Simulation summary

RPBE gives an atomically thin sheet of SbNbSe4 (+1.5% biaxial strain in its plane) a workfunction of 5.30 eV. DFT-PBEsol predicts that trigonal Pb6SeS2Te3 (P31m) (remark: without LO-TO splitting) has a highest phonon wavenumber at q = 0 (without LO–TO splitting) of 177 cm-1. GW (G0W0@PBE) gives InGaP2 (P3m1) (at 6 GPa) a theoretical minimum direct band gap of 1.607 eV. Experimentally, Ga0.5In0.5P (alloy, F-43m) at ambient pressure has a band gap of 1.85 eV (direct). DFT-PBE predicts that tetragonal Ti2Zr2HfN5 (I4/mmm) (-1.2% biaxial strain in the (110) plane) has a theoretical energy band gap of 0.00 eV. WC gives cubic TiBaO3 a formation energy of -3.21 eV/atom. Experimentally, TiBaO3 (P4mm) has a formation enthalpy of -1659.8 kJ/mol (298 K). PET-MAD-S 1.6 (machine-learned potential) gives rhombohedral MoTiCSi (R3m) a second-order elastic constant C44 of 117.2 GPa, a polycrystalline Poisson's ratio ν (Hill average) of 0.265, a vL (polycrystal) of 7.255 km/s, a transverse elastic wave velocity in the polycrystal of 4.100 km/s and a Debye temperature derived from elastic moduli of 579.5 K. PBE+D3(BJ) predicts that trigonal BiBr3 (P-31m) has a ρ_calc of 5.269 g cm⁻³, a mean nearest-neighbour distance of 2.889 Å, a cell length a of 7.135 Å, a c-axis length of 6.415 Å and a mean distance between the bromine site and the 2 closest atoms of 2.889 Å. Measurements on BiBr3 (P21/c) find a density of 5.6 g/cm³. PW91 predicts that NaLiV2Se4 (P2/m) has a density of states within about 0.2 eV of the Fermi energy of 0.924 states/eV per atom, a spin polarisation in the vicinity of the Fermi level of 99.98 % and a maximum local spin moment of 2.171 μ_B. Stillinger-Weber (force field) gives tetragonal ZnHgTe2 (P-4m2) a volume per atom of 30.9 Å3/atom. SevenNet-0 (machine-learned potential) gives tetragonal HfTi2BaO6 (P4/mmm) a lowest q = 0 optical phonon frequency ν_opt (minus sign if imaginary) of -183.8 cm-1. PBE+D3(BJ) predicts that trigonal Al2MgSiO6 (P-3m1) (+3% biaxial strain in the (0001) plane) has a theoretical minimum direct band gap of 0.688 eV. PET-MAD-S 1.6+D3(BJ) (machine-learned potential) predicts that Ruddlesden-Popper TiSr2O4 (I4/mmm) has a lowest q = 0 optical phonon frequency ν_opt (minus sign if imaginary) of 122.8 cm-1.